Computed values

Compound & Symmetry & Method & Frequency of the highest polar LO mode [1/cm] \\
\hline
Gd3NbO7 & P-1 & r2SCAN and PBEsol & 697 \\
ZnFeGaO4 & Imma & r2SCAN+U and HSE06 & 665 \\
SnGe4Te4Se & R3m & r2SCAN and r2SCAN+rVV10 & 184 \\
ScVO4 & P2/c & r2SCAN & 913 \\
YMgScS4 & Imma & r2SCAN & 396 \\
In2Si2O7 & Fd-3m & r2SCAN & 831 \\
AgGa2AsSe2 & I-4m2 & r2SCAN and r2SCAN+rVV10 & 288 \\
ZnNiSnO4 & Imma & r2SCAN+U and PBEsol+U & 667 \\